Computed values

| Formula | Space group | Method | Remark | Result |
|---|---|---|---|---|
| rhombohedral NaLiPb2F6 | R3 | r²SCAN+rVV10 | - | E_f -2.76 eV/atom |
| Cs2HgMnCl6 | P4/mmm | r2SCAN | - | total magnetic moment per atom 0.00 μ_B/atom |
| monoclinic LaTm3S6 | P21/m | r2SCAN | 4f moments left out | total magnetic moment per atom 0.00 μ_B/atom |
| triclinic Cu3V2O8 | P-1 | r2SCAN | - | largest local moment 0.64 μ_B; μ_0M 0.00 T; energy of the lowest non-ferromagnetic order relative to the ferromagnetic state -22 meV per magnetic atom |
| hexagonal RbZnSb | P63/mmc | HSEsol | - | calculated energy gap 1.19 eV |
| cubic Ba2GaSbO6 | Fm-3m | HSE06 | - | calculated smallest direct gap 2.14 eV |
| monoclinic Cd3Mn2O5 | C2/m | r²SCAN+U | - | calculated energy gap 0.19 eV |
| tetragonal Ba2Pd3O4Br2 | I4/mmm | HSE06 | - | total magnetic moment per atom 0.00 μ_B/atom |
| ZrOsB | Pmma | r2SCAN | - | total magnetic moment per atom 0.00 μ_B/atom |
| hexagonal GdRh4B | P6/mmm | r2SCAN | - | density 10.62 g cm⁻³; signed distance to the hull of all other phases (positive above) 106 meV atom⁻¹; cohesive energy E_c 5.88 eV/atom; density of states at the Fermi level 0.87 per eV per atom |
| cubic ZrNH | F-43m | r2SCAN | - | total magnetic moment per atom 0.00 μ_B/atom |
| KMoF6 | P42/mcm | r²SCAN+U | the magnetic order is undecided | total magnetic moment per atom 0.12 μ_B/atom |
| cubic CdAl2Se4 | Fd-3m | r2SCAN | - | E_f -0.92 eV/atom |
| CaCu5-type LaNi5 | - | PBE | - | largest local moment 0.37 μ_B; μ_0M 0.19 T; absolute value of the spin polarization at E_F 47 %; energy of the lowest non-ferromagnetic order relative to the ferromagnetic state 7 meV per magnetic atom |
| hexagonal Ni2Bi2Sb | P63/mmc | r2SCAN | - | shear modulus 24 GPa; Young's modulus 63 GPa |
| tetragonal RbCdInSb2 | I-4m2 | HSEsol | - | total magnetic moment per atom 0.00 μ_B/atom |
| hexagonal FeScO3 | - | r²SCAN+U | - | energy gain of the lowest magnetic state found (collinear or noncollinear) over the trial's own order 13.4 meV per magnetic atom; stabilisation energy of non-collinear magnetic order at fixed crystal structure 17.6 meV per magnetic atom; angle between the nearest non-collinear spins 120 deg; energy gain of noncollinear order over the lowest collinear state 13.4 meV per magnetic atom; noncoplanar stabilization energy relative to the most stable coplanar or collinear spin configuration 0.0 meV per magnetic atom; stabilisation of the most favourable collinear or non-collinear magnetic structure with respect to FM 192 meV per magnetic atom |
| V2OTe2 | I4/mmm | r2SCAN | - | E_f -1.25 eV/atom |
| full-Heusler Li2TlBi | - | r2SCAN | - | density 7.75 g cm⁻³; signed distance to the hull of all other phases (positive above) 12 meV atom⁻¹; cohesive energy E_c 2.30 eV/atom; density of states at the Fermi level 0.00 per eV per atom |
| orthorhombic Cs2VAs2 | Ibam | r²SCAN+rVV10 | - | E_f -0.67 eV/atom |
| orthorhombic FeCoSi | Pnma | r2SCAN | - | shear modulus 50 GPa; Young's modulus 137 GPa |
| tetragonal BaZrN2 | P4/nmm | r²SCAN+rVV10 | - | atomic volume 18.1 A^3/atom |
| hexagonal MnMo2O7 | P63/m | r²SCAN+U | - | largest local moment 4.20 μ_B; μ_0M 0.00 T; energy of the lowest non-ferromagnetic order relative to the ferromagnetic state -3 meV per magnetic atom |
| cubic CeNiBi | F-43m | r2SCAN | - | atomic volume 24.2 A^3/atom |